With HSE06@PBE, we obtain for ZrSiC2 (P3m1, #156) (biaxially strained by +0.8% in the (0001) plane) a calculated minimum vertical band gap of 1.716 eV.